Computed values

Compound	Space group	Case	Theory	Remark	Result
reactant adduct in the vapor-phase ligand-exchange step Ga(C₂H₅)F₂ + Zn(C₂H₅)₂ → Ga(C₂H₅)₂F + Zn(C₂H₅)F	-	singlet	PW6B95-D3(BJ)//ωB97X-D3(BJ)	not checked against measurements	enthalpy at 298 K relative to the separated reactants -44.9 kJ/mol
amorphous Ga-Zn oxide (Ga:Zn = 1:1)	-	O atom (bonded to 1 Ga and 3 Zn; 3.26 Å from the defect) at an O vacancy holding two H (charge 0; as two H on metals; the missing O was bonded to 2 Ga and 1 Zn; nearest metals Ga at 1.7 Å, Ga at 2.0 Å, Zn at 2.4 Å, Zn at 3.0 Å and Zn at 3.3 Å)	LAK on r²SCAN geometries	such values missed their lab check; a learned potential made the glass	quadrupole coupling C_Q of ¹⁷O -2.63 MHz
gas-phase dissociative ionization e⁻ + Fe(iPr-amd)2 → Fe(iPr-amd) + iPr-amd⁺ (rearranged) + 2 e⁻	-	iPr-amd: N,N'-diisopropylacetamidinato	PBE0-D3(BJ)//ωB97X-D3(BJ)	not checked against measurements; a ground state's spin is unsure	thermochemical threshold energy at 0 K 9.79 eV
GaN	-	Cd_Ga–Mn_Ga center, charge -1, spin 2, about Cs symmetry, nucleus: Cd with 4 N at 2.17 to 2.22 Å, part of the defect, 3.1 Å from the atom with the most spin	DD-PBE0 on HSE06 geometries	the isotropic part lacks core polarization	isotropic ¹¹¹Cd hyperfine coupling a -13.9 MHz; axial ¹¹¹Cd hyperfine coupling b (A∥ = a + 2b) 0.30 MHz
perovskite-type BaZrO₃ in which zinc replaces 1 of the barium atoms in 8 formula units	-	stress-free, space group P1, pseudocubic axes a ≤ b ≤ c, single domain at 0 K and fixed strain	DFT-PBEsol	the same calculation in r2SCAN+rVV10 missed its lab check; the cell is polar, so this may be a frozen ferroelectric's response	lowest principal static permittivity 34.6; middle principal static permittivity 36.9; highest principal static permittivity 43.3
antimony adatom on silver (100)	-	-	DFT-PBEsol	not checked against measurements	adsorption energy from the free atom (negative if bound) -3.493 eV
monoclinic ZrO2	P21/c	Hf on Zr's site next to Si on Zr's site, charge -1, spin 1/2, about C1 symmetry, nucleus: Hf with 7 O at 2.04 to 2.26 Å, part of the defect, 3.45 Å from the atom with the most spin	DD-PBE0 on HSE06 geometries	the isotropic part lacks core polarization	isotropic ¹⁷⁷Hf hyperfine coupling a 15.0 MHz; axial ¹⁷⁷Hf hyperfine coupling b (A∥ = a + 2b) 1.01 MHz
2H-MoTe₂	P6₃/mmc, no. 194	point defect Pdᵢ	hybrid DFT (HSE06)	-	distance from the Pd atom to its nearest neighbour, Te (charge 0) 2.52 Å
amorphous In-Zn oxide (In:Zn = 1:2)	-	O atom (bonded to 4 Zn; 2.62 Å from the defect) at an O vacancy holding two H (charge 0; as two H on metals; the missing O was bonded to 1 In and 3 Zn; nearest metals Zn at 1.8 Å, In at 1.8 Å, Zn at 2.2 Å, Zn at 2.7 Å and In at 3.2 Å)	HSE06 on r²SCAN geometries	such values missed their lab check; a learned potential made the glass	quadrupole coupling C_Q of ¹⁷O -1.72 MHz
amorphous 1:4:1 indium-gallium-zinc oxide	-	Ga atom (neighbours O at 1.84, 1.86 and 1.89 Å; H at 1.59 Å; nearest metal Ga at 3.06 Å; 1.59 Å from the defect) at an O vacancy holding one H (charge -1; as H on metal; the missing O was bonded to 1 In and 3 Ga; nearest metals Ga at 1.8 Å, Ga at 2.0 Å, In at 2.5 Å, Ga at 2.5 Å and Ga at 3.1 Å)	LAK on r²SCAN geometries	such values missed their lab check; a learned potential made the glass; metals trap two of the electrons, and in HSE06 such forms are almost never as stable as charge +1; the sign means little, as η is near 1	quadrupole coupling C_Q of ⁷¹Ga 9.0 MHz; field-gradient asymmetry η 0.93
a single Zn adatom at a B step (with a triangular microfacet) of Ir(111)	-	-	transition-state theory on r²SCAN+rVV10	this method missed its lab check on barriers	rate per path of descending the step by a hop (25 °C) 2.8e+08 s⁻¹; rate per path of descending the step by a hop (100 °C) 1.8e+09 s⁻¹; rate per path of descending the step by a hop (250 °C) 1.4e+10 s⁻¹; rate per path of descending the step by a hop (400 °C) 4.4e+10 s⁻¹
the reaction SiF2I2* → SiF2I* + I* on Si/Ti-terminated Ti5Si3(0001)	-	-	harmonic transition-state theory on RPBE//rev-vdW-DF2	the program warned about an electronic state; it probably has a faster way to split	log10 of the backward rate constant in s⁻¹ (300 °C, per site at unit coverages) -4.7; log10 of the reaction probability per collision from the gas (300 °C) 0.0
bare (11̄02)-oriented α-Al₂O₃ substrate	-	ordered monolayer of the carboxylic acid C5H10O2 (R-COOH → RCOO* + H*, R = butyl, H* on a surface anion), 2.74 molecules per nm², 2 per cell	r²SCAN+rVV10 on rev-vdW-DF2 geometries	this kind of calculation missed its lab check; such changes were mostly too negative	change in work function on coating (the step in the vacuum level, with no band bending) -1.04 eV
amorphous indium zinc oxide with an atomic In:Zn ratio of 2:1	-	In atom (bonded to 5 O and 1 H; to 6 O without the defect; 1.87 Å from the defect) at an O vacancy holding one H (charge +1; as H on metal; the missing O was bonded to 3 In; nearest metals In at 1.7 Å, In at 2.0 Å, In at 3.3 Å, Zn at 3.5 Å and In at 3.6 Å)	LAK on r²SCAN geometries	such values missed their lab check, which had only other elements; a learned potential made the glass; includes a lasting rearrangement of the glass	quadrupole coupling C_Q of ¹¹⁵In -65 MHz
amorphous indium gallium oxide with an atomic In:Ga ratio of 1:1	-	nearest metal to an H on metal at an O vacancy holding one H (charge +1)	HSE06 ΔSCF on r²SCAN geometries	not checked against measurements; a learned potential made the glass; without the cell's charged background, about 0.2 eV higher per unit of positive charge; some sites include a lasting rearrangement of the glass	core-level Ga 2p binding-energy shift (relative to its element's mean in the defect-free film, mean over 17 sites where that is Ga) 0.17 eV; core-level Ga 2p binding-energy shift (relative to its element's mean in the defect-free film, lowest of 17 sites where that is Ga) -0.29 eV; core-level Ga 2p binding-energy shift (relative to its element's mean in the defect-free film, highest of 17 sites where that is Ga) 0.84 eV; core-level Ga 2p binding-energy shift (relative to its element's mean in the defect-free film, mean over the 10 sites where it's bonded to 3 O and 1 H) 0.19 eV; core-level Ga 2p binding-energy shift (relative to its element's mean in the defect-free film, mean over the 7 sites where it's bonded to 4 O and 1 H) 0.14 eV
amorphous In₂O₃	-	O atom (bonded to 4 In at 2.12 to 2.22 Å), defect-free, quenched sample 6	HSE06 on r²SCAN geometries	such values missed their lab check; a learned potential made the glass; the sign means little, as η is near 1	quadrupole coupling C_Q of ¹⁷O 1.12 MHz